Calculated properties

crystal; symmetry; case; theory; remark; result
tetragonal NbP; I41md; freestanding (112) thin film (t = 0.66 nm), 6 atomic planes, different top and bottom terminations (top: Nb), ordered array of 3.4 F adatoms per nm² on the upper surface; RPBE on rescaled r2SCAN geometries; functionals differ widely on its moments; "maximum atomic magnetic moment 0.16 μB; lowest signed atom-resolved magnetic moment (positive along the largest moment) -0.01 μB; signed sum of atomic magnetic moments in the 13-atom cell 0.21 μB"
amorphous oxide of In and Ga in the atomic ratio 1:1; -; "O atom (of a hydroxyl; neighbours Ga at 1.92 Å (which has 4 O), In at 2.17 Å (5 O); H at 0.974 Å; 0.97 Å from the defect) at interstitial H (charge -1; as a hydroxyl; nearest metals Ga at 2.4 Å, In at 2.7 Å, In at 2.8 Å, Ga at 3.0 Å and Ga at 3.1 Å)"; LAK on r2SCAN geometries; "such values missed their lab check; a learned potential made the glass; it may ionize in a larger cell; metals trap two of the electrons, and in HSE06 such forms are almost never as stable as charge +1; the sign means little, as η is near 1"; "electric quadrupole coupling constant C_Q of the O-17 nucleus -7.18 MHz; quadrupolar asymmetry parameter ηQ 0.77"
glassy In2O3; -; "O atom (bonded to 4 In; 3.56 Å from the defect) at an O vacancy (charge +2; the missing O was bonded to 4 In; nearest metals In at 2.5 Å, In at 2.5 Å, In at 2.5 Å, In at 2.7 Å and In at 3.5 Å)"; HSE06 on r2SCAN geometries; "such values missed their lab check; a learned potential made the glass"; electric quadrupole coupling constant C_Q of the O-17 nucleus -3.26 MHz
hydroxylated (001)-oriented monoclinic ZrO2 surface with 7.5 × 10¹⁴ bridging OH/cm²; -; "band of the bend of OH bonded to two Zr (the 3rd highest in wavenumber of 4 such; one mode per cell) at the reacting site after the step O-H* + HfCl4 → O-HfCl3* + HCl, 1.1 nm² per periodic cell"; PBEsol; "not checked against measurements; the product may have lower forms"; IR band intensity per simulation cell (electric field along the surface normal) 26 km/mol
HfO2; Pca21; Sc on Hf's site, charge 0, spin 1/2, about C1 symmetry, nucleus: Hf with 7 O at 2.03 to 2.24 Å, 2.24 Å from the atom with the most spin; HSE06; "a lower, rearranged state exists; the electron may be partly the host's own; the isotropic part lacks core polarization"; "¹⁷⁷Hf principal hyperfine coupling constant (smallest in magnitude) -14.8 MHz; ¹⁷⁷Hf principal hyperfine coupling constant (middle by magnitude) -15.6 MHz; largest-magnitude principal value of the ¹⁷⁷Hf hyperfine tensor -15.9 MHz"
gaseous W(CO)5(thf); -; name: pentacarbonyl(tetrahydrofuran)tungsten; binary-encounter-Bethe (BEB) theory on Hartree-Fock orbitals with an ωB97M-V threshold; "not checked against measurements; its ionization threshold is unsure"; "electron collisional ionisation rate coefficient in a Maxwellian plasma with kT_e = 2 eV 1.5e-15 m³/s; electron collisional ionisation rate coefficient in a Maxwellian plasma with kT_e = 3 eV 8e-15 m³/s; electron collisional ionisation rate coefficient in a Maxwellian plasma with kT_e = 5 eV 3.9e-14 m³/s; electron collisional ionisation rate coefficient in a Maxwellian plasma with kT_e = 10 eV 1.9e-13 m³/s"
Er-doped polar orthorhombic Hf0.5Zr0.5O2 (Pca2₁) with Er on 6.25% of cation sites and charge-compensating vacancies on 1.56% of O sites; -; epitaxial constraint: polar phase (111), biaxial strain +2%, orientation of lowest energy for this phase, 1 SQS, Hf15Zr15Er2O63; LDA; not checked against measurements; relative energy (polar Pca2_1 film = 0) 0.0 meV per formula unit
Si(100)-(2×1) with every dimer capped by one OH and one H, the OH groups aligned on one side of the row; -; "C atom (in C10H10Ni; bonded to H and 2 C, and to Si of the surface; one of 2 alike) of reacted NiCp2 (inserted into a surface Si-Si bond), coverage 0.85 × 10¹⁴ cm⁻²"; r2SCAN on r2SCAN+rVV10 geometries; "the surface is metastable, as it has a lower form; other products may be lower"; "ground-state Bader charge of C -0.63 e; Bader charge of C with the core hole (hole charge included) -1.32 e; ΔN_Bader of the adsorbate (core-hole state minus ground state, overestimates charge transfer) 0.33; range of initial-state C 1s core-level shifts among like atoms (max − min) 0.08 eV"
ZnSe; -; Pb on the Zn site (Pb_{Zn}), spin state with total moment 1 μB for defect charge +1 and 0 μB for defect charge 0; HSE06; such values missed their lab check; "PL band width W(0 K) for electron capture by the +1 state 0.21 eV; emission linewidth at 0 K for hole capture by the 0 charge state 0.18 eV"
alpha-quartz SiO2; -; C on the O site adjacent to interstitial K (C_{O}–K_{i}), most stable configuration of each charge state; HSE06; "depends on the cell's size; not checked against measurements"; "pressure coefficient of the (+1/0) transition level relative to the valence band maximum -95 meV/GPa; pressure coefficient of EC − ε(+1/0) 200 meV/GPa"
HI(ads) → H(ads) + I(ads) over Mo(110) at 3.6 nm⁻² PF3 precoverage; -; slab cell with a surface area of 1.12 nm²; r2SCAN+rVV10//rev-vdW-DF2; "the same calculation in rev-vdW-DF2 missed its lab check on clean surfaces' barriers; any barrier to entering the layer is left out; the saddle is mainly another motion than the bond's breaking"; transition-state energy relative to the gas-phase reactant -0.98 eV
α-Al2O3; -; Ca on the Al site adjacent to Si on the Al site (Ca_{Al}–Si_{Al}), charge +2, spin 1, about C1 symmetry, nucleus: Al with 6 O at 1.80 to 2.20 Å, 2.2 Å from the atom with the most spin; DD-PBE0 on HSE06 geometries; -; "²⁷Al nuclear quadrupole coupling constant (NQCC) -6.85 MHz; net spin within the atom's Voronoi cell -0.007 electrons"
amorphous oxide of Ga and Zn in the atomic ratio 1:1; -; "Ga atom (bonded to 5 O; to 4 O without the defect; 2.43 Å from the defect) at an O vacancy holding two H (charge +2; as one H on metal and a hydroxyl; the missing O was bonded to 2 Ga and 1 Zn; nearest metals Ga at 1.5 Å, Zn at 2.4 Å, Ga at 2.5 Å, Zn at 3.1 Å and Zn at 3.3 Å)"; LAK on r2SCAN geometries; "such values missed their lab check; a learned potential made the glass"; nuclear quadrupole coupling constant C_Q of ⁷¹Ga -27.5 MHz
hexagonal SiC; P63mc; interstitial Li at the core of the basal 30° Shockley partial dislocation with C core atoms, 4H polytype, Burgers vector 1/3⟨1-100⟩, line along ⟨11-20⟩, glide plane (0001), core structure: glide set, with its core atoms paired along the line, one defect per 12.3 Å of line; r²SCAN; this method missed its lab check in Si; "Eb to the dislocation (Eb > 0 attractive), EF − E_VBM = 0.44 eV 0.54 eV; Eb to the dislocation (Eb > 0 attractive), EF − E_VBM = 1.85 eV 1.87 eV"
polar orthorhombic (Pca21) Hf0.75Zr0.25O2 with Gd on 6.25% of the cation sites and compensating vacancies on 1.56% of the O sites; -; stress-free, one quasi-random Hf23Zr7Gd2O63 cell, single domain, axis 1 the long one and 3 along the polarization as counted from fluorite; PBEsol; not checked against measurements; "C11 364 GPa; C22 372 GPa; C33 367 GPa; C23 125 GPa; C13 116 GPa; C12 146 GPa"
orthorhombic TiSi2; Cmcm; cleavage along the (001) plane, C49 structure, axes a < c < b, cleaved across a 1.78 Å interplanar gap, both faces Ti+Si terminated; r²SCAN; -; "number of broken bonds per unit area 37.7 per nm²; longitudinal stiffness coefficient C_nnnn along the plane normal n 327 GPa"